DFT results

1. orthorhombic TiIrGe (Pnma, no. 62), (010)-oriented surface, t_film = 7.9 Å: DFT-PBEsol surface energy γ 2.14 J/m^2
2. trigonal Ge3Bi11SeTe21 (P31m, no. 157): hybrid DFT (HSE06) (remark: doubtful) calculated maximum gap around the Fermi energy 0.334 eV
3. rhombohedral Si7C4Ge3 (R3, no. 146), Va_Si^{0} (next to 3 C), periodic cell with 42 atoms: RS-DDH calculated maximum gap around the Fermi energy 0.719 eV, calculated E_gap (HOMO-LUMO) 0.719 eV
4. tetragonal InP (indium phosphide) (P42/mnm, no. 136), (001)-oriented surface, t_film = 18.7 Å: hybrid DFT (HSE06) surface energy γ 0.66 J/m^2; vs experiment: InP (F-43m): surface energy = 0.86 J/m² ((110) face, fracture surface energy)
5. orthorhombic LaCrSe3 (Pnma, no. 62), (010)-oriented surface, t_film = 3.9 Å: DFT-PBEsol largest atomic spin magnetic moment 2.651 μ_B
6. TiSi3O8 (P3), S substituting for O (site 3 of 4), 1 in 24: DFT (r2SCAN) doped-site bond distance d_avg, averaged over the 2 nearest neighbours 2.210 Å, relative change in mean atomic volume -2.473 %
7. Ti2Mo6CN3 (C2), neutral N vacancy (next to 6 Mo), 36-atom cell: r²SCAN+SOC N(E) within ~0.4 eV of EF 0.486 states/eV per atom
8. Ag5Pb2O6 (P-31m), neutral C interstitial, 26-atom cell: hybrid DFT (HSE06) N(E) within ~0.4 eV of EF 0.078 states/eV per atom